Formula, Space group, Case, Method, Remark, Result
AuLaOS, "Cmme, #67", "neutral Ar interstitial defect (Ar_i), 32 atoms per supercell", DD-RSH-CAM+SOC, -, calculated largest spacing between adjacent energy levels near the Fermi level 2.107 eV; calculated HOMO-LUMO energy gap ΔEHL 2.107 eV
SSe7Zn8, "P1, #1", "substitutional Fe impurity at the Zn site (FeZn) (site 3 of 6), 1-in-24 replacement", r²SCAN+rVV10, -, calculated largest spacing between adjacent energy levels near the Fermi level 0.893 eV; calculated HOMO-LUMO energy gap ΔEHL 0.893 eV
RuSeTe, "P2_13, #198", "neutral Ru-on-Te antisite (RuTe), 24 atoms per supercell", AM05, doubtful, calculated largest spacing between adjacent energy levels near the Fermi level 0.234 eV
Ba2ThCu2Se5, C2/m, "neutral Cu vacancy, 30-atom cell", DFT (r2SCAN), -, calculated largest spacing between adjacent energy levels near the Fermi level 1.113 eV; calculated HOMO-LUMO energy gap ΔEHL 0.000 eV